Simulation summary

## Cs2HgTe2 (space group Pbam)
DFT-PBE results
net magnetic moment: 0.00 μB/atom

## BaGd2NiO5 (space group Immm, orthorhombic)
a test of r2SCAN+U's magnetic order (no splitting calculated) results
mean altermagnetic splitting in HSE06: 0.000 eV

## NaTl2Fe3O6 (space group P1, triclinic)
DFT-r2SCAN results
net magnetic moment: 0.00 μB/atom

## SrLa2I6 (space group Fmmm, orthorhombic)
r2SCAN+rVV10 results
volume: 37.0 Å³/atom

## CaLu2O4 (space group Fd-3m, cubic)
PBEsol, fully quasi-harmonic results
mean linear thermal expansion at 300 K in the full quasi-harmonic approximation by PBEsol: 6.9 10⁻⁶/K

## RbTiF4 (space group Cmcm, orthorhombic), kelvin: 600
PBEsol+DMFT on the frontier bands at 600 K, paramagnetic results
paramagnet's gap by DMFT on the frontier bands: 6.5 eV
paramagnet's lasting local moment along one axis by DMFT on the frontier bands: 1 μB
instantaneous local moment along one axis by DMFT on the frontier bands: 1 μB

## Lu3HfN4 (space group Pm-3m, cubic)
DFT-r2SCAN results
volume: 12.7 Å³/atom

## Co3VSe4 (space group P-43m), transition: Curie
PBE force theorem results
Curie-Weiss temperature by the force theorem: -479 K

## GeV2O4 (space group Fd-3m)
r2SCAN+U results
largest atomic moment: 2.16 μB
magnetisation: 0.00 T
lead of parallel spins over the best other order: -277 meV per magnetic atom

## MnRhO4 (space group P-421m, tetragonal)
r2SCAN+U results
net magnetic moment: 0.00 μB/atom

## KScTi2O6 (space group Pmc21, orthorhombic)
r2SCAN+U results
density: 4.14 g/cm³
energy above competing phases: 86 meV/atom

## Co2RhS4 (space group Imma, orthorhombic)
DFT-r2SCAN results
density: 5.16 g/cm³
energy above competing phases: 6 meV/atom
cohesive energy: 4.39 eV/atom